Computed values

We ran r2SCAN meta-GGA on PrTiGe in P4/nmm (+2.4% biaxial strain in the (100) plane, other dimensions held) (remark: doubtful) and found that its magnetic moment per atom is 1.35 μ_B/atom. When Ti4WCu3 in P4/mmm is calculated with PBEsol+SOC, the magnetic moment per atom is 0.24 μ_B/atom. When Co3Cu in P-6m2 is calculated with DFT (PBEsol), the magnetic moment per atom is 1.16 μ_B/atom. When Ag2CoAu9 in C2/m is calculated with WC, the magnetic moment per atom is 0.15 μ_B/atom. When V2CrFe in Fm-3m (on the lattice of V2MoFe) is calculated with BLYP, the magnetic moment per atom is 0.00 μ_B/atom. When Sc2V2AsP3O16 in Cm (spins ferromagnetic) is calculated with TASK, the magnetic moment per atom is 0.17 μ_B/atom. When BaCrF6 in Fm-3m is calculated with SCAN+rVV10, the magnetic moment per atom is 0.25 μ_B/atom. When Ru3Ge in Pm-3m is calculated with rVV10, the magnetic moment per atom is 0.44 μ_B/atom.